DFT results

Calculations on tetragonal RbInTe2 in I4/mcm, tetragonal with strained cells' levels (r2SCAN, without spin-orbit coupling) yield a hole deformation potential Ξh of 0.9 eV.